Compound & Space group & Method & Lowest optical-branch frequency at the BZ center (negative for an imaginary mode) [cm^-1] \\
\hline
Mg$_{4}$ScZn$_{5}$ & P4/mmm, tetragonal & PBEsol & 64.87 \\
LaIrAuGa$_{2}$ & P4/nmm, tetragonal & MACE-MPA-0 (machine-learned potential) & 35.91 \\
WMoC & P-3m1 & MACE-MPA-0 (machine-learned potential) & 61.11 \\
Rb$_{2}$HgGeSe$_{4}$ & I$\bar{4}$2m, tetragonal & PET-OMat-S (machine-learned potential) & 35.84 \\
TaVSi & P4/nmm, tetragonal & PET-OMat-S (machine-learned potential) & 95.83 \\
GaAl2PSb2 & Cm & PBEsol & 58.23 \\
V$_{5}$Al$_{4}$ & I4/mmm, tetragonal & PBEsol & 149.5 \\
ordered Cs$_{0.5}$Rb$_{0.5}$LaO$_{2}$ & P$\bar{6}$m2, hexagonal & PBEsol & 34.77 \\
Cd$_{6}$SSe$_{4}$Te & C2, monoclinic & PBEsol & 39.28 \\
Sr$_{2}$SnS$_{3}$ & C2/c, monoclinic & PET-MAD-S 1.6 (machine-learned potential) & -30.27 \\
LaIrGe$_{2}$Si & I4mm, tetragonal & SevenNet-0 (machine-learned potential) & 62.45 \\
Cu$_{8}$P & I4/mmm, tetragonal & SevenNet-0 (machine-learned potential) & 89.76 \\
Sc$_{4}$NbCo$_{5}$ & P4/mmm, tetragonal & PET-OMat-S (machine-learned potential) & 59.65 \\
NiCuIn$_{4}$ & P4/mmm, tetragonal & PET-OMat-S (machine-learned potential) & 67.24 \\
LaYCu$_{2}$ & Fm$\bar{3}$m, cubic & PET-OMat-S (machine-learned potential) & 67.83 \\
V$_{5}$Ga$_{3}$ & I$\bar{4}$m2, tetragonal & PET-OMAD-S (machine-learned potential) & 110.7 \\